First-principles data

We ran r2SCAN+rVV10 on Ba₆NPd (C2/m) and found that its net magnetic moment is 0.1 μB per atom.

When the (100) surface of Ca3MgSi2O8 (P21/c) (ending in O (out of CaO2) over CaO (out of CaO2) and Si) is calculated with r2SCAN meta-GGA, the filled surface states above valence top is 1.03 eV, the empty surface states below conduction bottom is 0.94 eV and the tensile surface stress averaged over directions is 1.0 N/m.

We ran r2SCAN meta-GGA on the (101) surface of ErNiSn (Pnma) (ending in Er over ErNiSn) and found that its surface energy is 1.2 J/m².

When interstitial Ca in Ca5MgTe6 (C2/m) is calculated with r2SCAN+rVV10 with HSE06 band edges (remark: further charges may be stable), the transition level above valence band (+2/+1) is 2.26 eV, the transition level below conduction band (+2/+1) is 0.11 eV, the transition level above valence band (+1/0) is 2.35 eV and the transition level below conduction band (+1/0) is 0.03 eV.

We ran r2SCAN+rVV10 with HSE06 band edges on a native Se interstitial in BaIn₂Se₄ (Fddd) and found that its zero phonon line (hole capture at charge -2) is 1.48 eV, its relaxation energy (hole capture at charge -2) is 0.46 eV, its mean phonon energy (hole capture at charge -2) is 14 meV, its lower bound on the Huang Rhys factor (hole capture at charge -2) is 31.9, its classical barrier to nonradiative capture (hole capture at charge -2) is 0.57 eV and its emission peak if radiative (hole capture at charge -2) is 1.02 eV.

When Si vacancy in Sr3SiO (Pnma) is calculated with DD-RSH-CAM (remark: further charges may be stable), the transition level above valence band (+2/+1) is 0.63 eV, the transition level below conduction band (+2/+1) is 0.02 eV, the transition level above valence band (+1/0) is 0.65 eV and the transition level below conduction band (+1/0) is 0.00 eV.

When a Se antisite on the Al site in Ag₂Al₂SeTe₃ (C2) is calculated with r2SCAN+rVV10 with HSE06 band edges, the unpaired electrons (charge +1) is 0.00, the unpaired electrons (charge 0) is 1, the unpaired electrons (charge -1) is 0.00, the unpaired electrons (charge -2) is 1 and the unpaired electrons (charge -3) is 0.00.

When the Sc₂Se₂Te (001) surface (Immm) (outermost layer half a plane of Te, subsurface Sc) is calculated with r2SCAN+rVV10, the surface energy is 0.7 J/m².

When a N atom occupying an O lattice site in GeO₄Sr₂ (Pna2₁) (site 4a at 0.25 0.51 0.36) is calculated with r2SCAN with HSE06 band edges, the unpaired electrons (charge +3) is 2, the unpaired electrons (charge +2) is 1, the unpaired electrons (charge +1) is 0.00, the unpaired electrons (charge 0) is 1 and the unpaired electrons (charge -1) is 0.00.

When a C atom occupying an O lattice site in La₂O₅Si (P2₁/c) (site 4e at 0.29 0.07 0.37) is calculated with r2SCAN with HSE06 band edges, the unpaired electrons (charge +4) is 0.00, the unpaired electrons (charge +3) is 1, the unpaired electrons (charge +2) is 0.00, the unpaired electrons (charge 0) is 0.00, the unpaired electrons (charge -1) is 1 and the unpaired electrons (charge -2) is 0.00.

We ran HSE06 hybrid DFT on a S vacancy in bismuthinite (Bi₂S₃) (site 4c at 0.21 0.25 0.31) (remark: further charges may be stable) and found that its transition level above valence band (+2/0) is 1.59 eV and its transition level below conduction band (+2/0) is 0.39 eV.

We ran r2SCAN+rVV10 on the FeGa₂S₄ (0001) surface (P3̄m1) (outermost layer S, subsurface Ga) and found that its surface energy is 0.1 J/m².

We ran r2SCAN meta-GGA on the double perovskite La₂O₆RhZn (001) surface (outermost layer 2 O, subsurface ZnRh) and found that its work function is 5.2 eV.

When the GaLa₆Mg₅ (100) surface (Cmmm) (outermost layer GaLa6Mg5, subsurface GaLa6Mg5) is calculated with r2SCAN meta-GGA, the tensile surface stress averaged over directions is 0.4 N/m.

We ran r2SCAN meta-GGA on the cubic BaBiO₃ (211) surface (Fm3̄m) (outermost layer half a plane of BaBiO, subsurface 2 O) and found that its work function is 3.4 eV.

When a Sr atom occupying an Ag lattice site in AgBiF₄ (P4/mmm) (in the growth that favours it most) is calculated with r2SCAN with HSE06 band edges, the formation energy with Fermi level at valence band top (charge +1) is -1.11 eV and the formation energy with Fermi level at valence band top (charge 0) is 2.69 eV.